Calculations on Si1 Ta3 (I-4, #82) with DFT-r2SCAN yield a CIE 1976 lightness of 78, a CIE a* of 1, a CIELAB b* of 2 and a CIELAB chroma C* of 2.
With DFT-r2SCAN, we obtain for SrAg2Sn2 (C2/m) a CIE 1976 lightness of 72, a CIE a* of 0.00, a CIELAB b* of -7 and a CIELAB chroma C* of 7.
With DFT-r2SCAN, we obtain for Cu1 Ir4 Sc5 (P4/mmm, #123) a CIE 1976 lightness of 77, a CIE a* of 6, a CIELAB b* of 21 and a CIELAB chroma C* of 22.
Calculations on Ir1 Mg1 Sr1 (Pnma, #62) with DFT-r2SCAN yield a CIE 1976 lightness of 76, a CIE a* of 1, a CIELAB b* of 0.00 and a CIELAB chroma C* of 1.
Calculations on Mo2 P1 (P2₁/m, #11) with DFT-r2SCAN yield a CIE 1976 lightness of 81, a CIE a* of 0.00, a CIELAB b* of 1 and a CIELAB chroma C* of 1.
Calculations on In1 Rh2 Sc1 (P4/mmm, #123) with DFT-r2SCAN yield a CIE 1976 lightness of 78, a CIE a* of -2, a CIELAB b* of 1 and a CIELAB chroma C* of 2.
Calculations on PtCu2Sn8 (C2/m) with DFT-r2SCAN yield a CIE 1976 lightness of 86, a CIE a* of 0.00, a CIELAB b* of 1 and a CIELAB chroma C* of 1.
Calculations on Al2 Te2 Zr5 (Cmce, #64) with DFT-r2SCAN yield a CIE 1976 lightness of 74, a CIE a* of 0.00, a CIELAB b* of 5 and a CIELAB chroma C* of 5.
Calculations on Ga2 Mg1 Rh3 (P-3m1, #164) with DFT-r2SCAN yield a CIE 1976 lightness of 76, a CIE a* of 0.00, a CIELAB b* of 0.00 and a CIELAB chroma C* of 0.00.
With DFT-r2SCAN, we obtain for Au2 Sn2 Sr1 (P4/nmm, #129) a CIE 1976 lightness of 77, a CIE a* of 4, a CIELAB b* of 4 and a CIELAB chroma C* of 5.
With DFT-r2SCAN, we obtain for La2 Ru1 (P4₂/mnm, #136) a CIE 1976 lightness of 78, a CIE a* of -1, a CIELAB b* of 2 and a CIELAB chroma C* of 2.
Calculations on CaPtInGa (Cmc21) with DFT-r2SCAN yield a CIE 1976 lightness of 77, a CIE a* of 5, a CIELAB b* of 0.00 and a CIELAB chroma C* of 5.
With DFT-r2SCAN, we obtain for Ru1 Sc4 Te1 (P2₁/m, #11) a CIE 1976 lightness of 73, a CIE a* of 3, a CIELAB b* of 0.00 and a CIELAB chroma C* of 3.
Calculations on Rh2PtGa2 (P-3m1) with DFT-r2SCAN yield a CIE 1976 lightness of 78, a CIE a* of -1, a CIELAB b* of 2 and a CIELAB chroma C* of 3.
Calculations on Hf5 N5 Sc1 (C2/m, #12) with DFT-r2SCAN yield a CIE 1976 lightness of 79, a CIE a* of 1, a CIELAB b* of 7 and a CIELAB chroma C* of 7.
With DFT-r2SCAN, we obtain for Ca1 Hf5 N6 (C2/m, #12) a CIE 1976 lightness of 94, a CIE a* of -10, a CIELAB b* of 31 and a CIELAB chroma C* of 33.
With DFT-r2SCAN, we obtain for Hf3Pd12Zn (P4/mmm) a CIE 1976 lightness of 82, a CIE a* of -2, a CIELAB b* of -1 and a CIELAB chroma C* of 3.
Calculations on Ca3 Ge3 Zn2 (Cmcm, #63) with DFT-r2SCAN yield a CIE 1976 lightness of 78, a CIE a* of 3, a CIELAB b* of -3 and a CIELAB chroma C* of 4.
With DFT-r2SCAN, we obtain for Ca3Pt7Ga2 (R-3m) a CIE 1976 lightness of 83, a CIE a* of -2, a CIELAB b* of 4 and a CIELAB chroma C* of 4.
With DFT-r2SCAN, we obtain for Ca2ZrIr3 (P63/mmc) a CIE 1976 lightness of 79, a CIE a* of 0.00, a CIELAB b* of 7 and a CIELAB chroma C* of 7.
With DFT-r2SCAN, we obtain for TiNb3Mo (Cm) a CIE 1976 lightness of 81, a CIE a* of 1, a CIELAB b* of 2 and a CIELAB chroma C* of 2.
With DFT-r2SCAN, we obtain for Mn2RhGe (F-43m) a CIE 1976 lightness of 72, a CIE a* of -1, a CIELAB b* of 0.00 and a CIELAB chroma C* of 1.
Calculations on BaPd2InGa (P4/nmm) with DFT-r2SCAN yield a CIE 1976 lightness of 84, a CIE a* of -1, a CIELAB b* of 17 and a CIELAB chroma C* of 17.
With DFT-r2SCAN, we obtain for As2 Pd5 Sr1 (Immm, #71) a CIE 1976 lightness of 75, a CIE a* of 0.00, a CIELAB b* of 4 and a CIELAB chroma C* of 4.
Calculations on RbCuBr3 (I4/mmm) with r²SCAN+U+rVV10 yield a CIE 1976 lightness of 52, a CIE a* of -9, a CIELAB b* of 31 and a CIELAB chroma C* of 32.
With DFT-r2SCAN, we obtain for Ga2 Ge3 La3 (I4cm, #108) a CIE 1976 lightness of 76, a CIE a* of 1, a CIELAB b* of -2 and a CIELAB chroma C* of 2.
With DFT-r2SCAN, we obtain for As1 Ca2 Ga3 Pt4 (P-4m2, #115) a CIE 1976 lightness of 85, a CIE a* of -1, a CIELAB b* of 12 and a CIELAB chroma C* of 12.
With DFT-r2SCAN, we obtain for Ni5 Se8 (F-43m, #216) a CIE 1976 lightness of 78, a CIE a* of 1, a CIELAB b* of 3 and a CIELAB chroma C* of 3.
With DFT-r2SCAN, we obtain for HfNi2P2 (P-3m1) a CIE 1976 lightness of 71, a CIE a* of -1, a CIELAB b* of 3 and a CIELAB chroma C* of 3.
With DFT-r2SCAN, we obtain for Hf1 Mg1 Pt2 (Cmcm, #63) a CIE 1976 lightness of 80, a CIE a* of 5, a CIELAB b* of 24 and a CIELAB chroma C* of 24.
Calculations on Ag6 Ga2 La1 (P4/mmm, #123) with DFT-r2SCAN yield a CIE 1976 lightness of 86, a CIE a* of 0.00, a CIELAB b* of 3 and a CIELAB chroma C* of 3.
Calculations on Co2AuGe4 (R-3m) with DFT-r2SCAN yield a CIE 1976 lightness of 76, a CIE a* of 2, a CIELAB b* of 0.00 and a CIELAB chroma C* of 2.